With r²SCAN, we obtain for Sn2GeO6 (P21/c) a density of 6.74 g/cm³, an energy above competing phases of 33 meV/atom and a cohesive energy of 4.87 eV/atom.

Calculations on HfP2S6 (P42/m, No. 84) with r2SCAN+rVV10 yield a density of 3.41 g/cm³, an energy above competing phases of 14 meV/atom and a cohesive energy of 4.35 eV/atom.